α-cristobalite SiO2(101) surface with a single-silanol density of 4.9 nm⁻², reaction O-H* + MoOCl4 → O-MoOCl3* + HCl, 1.63 nm² cell by r2SCAN+rVV10 -> dTS(H–Cl) of the bond formed in the reaction 1.54 Å, dTS(Mo–O) of the bond formed in the reaction 2.05 Å, dTS(O–H) of the bond cleaved in the reaction 1.24 Å, dTS(Mo–Cl) of the bond cleaved in the reaction 2.88 Å, lower bound on the imaginary frequency along the reaction coordinate at the transition state 685 cm⁻¹, zero-point energy of the transition state less that of the separated reactants -0.13 eV
Nb(110) bearing 3.3 terrace Cl per nm², etch step *NbO + *Cl → NbOCl(g) (the Nb is an adatom, and takes Cl from the terrace), 1.23 nm² cell by r2SCAN+rVV10 (remark: not checked against measurements; the open-shell product is less sure) -> effective activation energy Ea,eff (largest uphill climb from any state to a later one, desorption included) 5.81 eV